Computed values

| Formula | Space group | Case | Method | Remark | Result |
|---|---|---|---|---|---|
| surface reaction CH3CH2OH_ads → CH3CH2O_ads + H_ads on Ru(0001) with 2.0 × 10¹⁴ cm⁻² of preadsorbed CH2CHCHCH2 | - | 1.02 nm² of surface per periodic cell | RPBE//rev-vdW-DF2 | the reactant is unbound in this method, so this means little | reaction barrier measured from the adsorbed reactant 0.68 eV |
| amorphous In-Zn mixed oxide with a molar In-to-Zn ratio of 5:1 | - | O atom (neighbours In at 2.10 Å (which has 6 O), In at 2.15 Å (5 O), In at 2.15 Å (6 O), In at 2.34 Å (6 O)), defect-free, melt-quenched sample 4, broadened by 1 eV, energy scale aligned to the experimental peak of ZnO | LAK with a full core hole on r2SCAN geometries | not checked against measurements; a learned potential made the glass | maximum cross-section σ_max of the 1st of 3 O K-edge absorption peaks 1.14 Mb; X-ray absorption cross-section σ at the 2nd of 3 O K-edge peaks 0.69 Mb; O K-edge XAS peak height (absolute cross section, 3rd of 3 peaks) 0.67 Mb |
| sinoite (Si2N2O) | - | C–N complex (C_{N}–N_{O}), charge +1, spin 1/2, about C1 symmetry, nucleus: Si with 1 O at 1.62 Å and 3 N at 1.72 to 1.76 Å, 5.57 Å from the atom with the most spin | DFT-HSE06 | the isotropic part lacks core polarization | eigenvalue of A(²⁹Si) closest to zero -6.80 MHz; ²⁹Si hyperfine parameter A2 (principal values ordered by magnitude) -6.87 MHz; largest-magnitude principal value of the ²⁹Si hyperfine tensor -9.52 MHz |
| inward diffusion of O at the Al-terminated RuAl(100) surface | - | the most weakly bound atom of an adsorbed layer of 9.8 O atoms/nm² (7 per cell), with the others left on the surface, from its most stable site on the surface to that up to 2.15 Å deep | BEEF-vdW + harmonic transition-state theory on rescaled rev-vdW-DF2 geometries and vibrations | not checked against measurements; the layer reconstructs the surface, and other reconstructions may be lower; a whole plane shifted sideways, so it may depend on the slab's size; rough, as the saddle is mainly a motion of other atoms; the saddle leads to a state with another adatom moved | log₁₀(k/s⁻¹) at 200 °C 1.3; log₁₀(k/s⁻¹) at 300 °C 3.4; log₁₀(k/s⁻¹) at 400 °C 4.9 |
| amorphous In-Zn mixed oxide with a molar In-to-Zn ratio of 1:2 | - | O atom (bonded to 2 In and 2 Zn; to 2 In and 3 Zn without the defect; 2.95 Å from the defect) at interstitial H (charge +1; as a hydroxyl; nearest metals Zn at 2.2 Å, In at 2.5 Å, In at 2.7 Å, Zn at 2.8 Å and Zn at 2.9 Å) | LAK on r2SCAN geometries | such values missed their lab check; a learned potential made the glass | ¹⁷O C_Q 2.98 MHz |
| hexagonal MoP | P-6m2, #187 | Ti on the Mo site | PBEsol on r2SCAN geometries | not checked against measurements | solution energy of Ti relative to bulk Ti and bulk Mo -0.92 eV |
| the reactant complex of the gas-phase protolysis NbH3F2 + H2 → NbH4F + HF | - | singlet | PBE0-D3(BJ)//ωB97X-D3(BJ) | not checked against measurements | enthalpy minus the summed enthalpies of the isolated reactants, all at 298 K -4.7 kJ mol⁻¹ |
| theta-Al2O3 | - | F on the O site, oxygen site having 3 aluminum neighbours, mean distance 1.79 Å, excess of spin-up over spin-down worth 0 μB at charge +1 and 1 μB at charge 0, charge +1 relaxed to a metastable form | DFT-r2SCAN | one charge is never the lowest (negative U); such values missed their lab check | ΔE_rel at q = +1, initial geometry q = 0 2.69 eV; Huang–Rhys factor in charge state +1, starting from the geometry of charge state 0 56; ħΩ (charge +1, +1/0 configuration coordinate) 45 meV; ħΩ (charge 0, +1/0 configuration coordinate) 53 meV; FWHM at 0 K of the luminescence from hole capture by a centre of charge 0 0.88 eV |
| HBr/Cu(110), clean surface | - | coverage 0.93 per nm², reacted: split into Br (on Cu) and H (on Cu), 1 Br-H bond opened | RPBE | - | length of the shortest adsorbate-to-surface Br-Cu bond 2.43 angstrom |
| amorphous In-Ga mixed oxide with a molar In-to-Ga ratio of 1:2 | - | O atom (bonded to 3 Ga; 3.41 Å from the defect) at interstitial H (charge +1; as a hydroxyl; nearest metals Ga at 2.4 Å, In at 2.6 Å, Ga at 3.1 Å, Ga at 3.2 Å and In at 3.2 Å) | DFT-r2SCAN | not checked against measurements; a learned potential made the glass; includes a lasting rearrangement of the glass; without the cell's charged background, about 0.2 eV higher per unit of positive charge; with the core hole its sign may differ | initial-state ΔBE(O 1s) vs. the O mean in the defect-free film 0.27 eV; initial-state oxygen 1s core-electron binding energy minus that of the same atom without the defect -0.51 eV |
| reaction SiH3CH3* → SiH2CH3* + H* on Si-terminated CoSi2(111) precovered with 2.7 Me-amd per nm² | - | 1.49 nm² cell, Me-amd: N,N'-dimethylacetamidinate | r2SCAN+rVV10//rev-vdW-DF2 | the same calculation in rev-vdW-DF2 missed its lab check on clean surfaces' barriers; the layer rearranges into a lower form than its reference; the layer has a lower arrangement that the search missed; counts from the reactant's rearranged layer; the top may be too high, as its layer is in a higher form than the reactant's | reaction barrier measured from the adsorbed reactant 0.62 eV |
| SiH3 adsorbed on Si-terminated Mo3Si(110) precovered with 14.8 Si per nm² | - | 1.35 nm² cell | RPBE//rev-vdW-DF2 | the same calculation in rev-vdW-DF2 missed its lab check on clean surfaces; the surface itself rearranges; the layer has a lower arrangement that the search missed | formation energy relative to SiH4(g) and H2(g) -0.05 eV; change in adsorption energy relative to the clean surface (positive = weaker binding) 0.62 eV |